DFT results

C4H3N3 (Pc), uniaxial strain ∥ [001]: +1.5%
functional: r²SCAN+D3(BJ)-ATM
remark: doubtful
mean electron mass: 3.54 electron masses

YGa5AlN7 (R3m), same cell size and shape as YSc5AlN7
functional: r2SCAN
mean electron mass: 0.29 electron masses

Mg2Cd2S3Se (Pmm2)
functional: r2SCAN
mean electron mass: 0.21 electron masses

C6H8N2O3 (C2/c), at 6 GPa
functional: rVV10
mean electron mass: 2.55 electron masses

Li2CN2 (lithium cyanamide) (I4/mmm), under biaxial strain of -1% in the (001) plane
functional: r2SCAN
mean electron mass: 0.72 electron masses

C4H7BrINTe2 (Cc), at a pressure of 3 GPa
functional: HSE06
mean electron mass: 1.57 electron masses

Sr2BiSbO4BrCl (Pm), at a pressure of 8 GPa
functional: MGGAC
mean electron mass: 0.73 electron masses

BaCaMnO4 (I4mm), uniaxial strain ∥ [001]: +1%
functional: HSE06
remark: doubtful
mean electron mass: 0.44 electron masses

Cd2As2O7 (P-1)
functional: r²SCAN-L
mean electron mass: 0.30 electron masses

CGa4Cl6O (R3m)
functional: HSE06+D3
mean electron mass: 0.98 electron masses

Al6Se5S (P3m1), +3% biaxial strain in the (0001) plane, other dimensions held
functional: HSE06+D3
mean electron mass: 0.49 electron masses

Be2CuScTe4 (I-42m), on the lattice of Be2CuGaTe4
functional: MS2
mean electron mass: 0.45 electron masses